First-principles data

compound & space group & functional & long-wavelength refractive index & electronic dielectric constant & n at 589 nm & Δn (long-wavelength limit) & 589 nm birefringence & Abbe number \\
\hline
K2ZnSnSe4 & I-42m, no. 121 & r2SCAN+rVV10 shifted to the HSE06 gap & 2.38 & 5.64 & 2.55 & 0.256 & 0.315 & 8.6 \\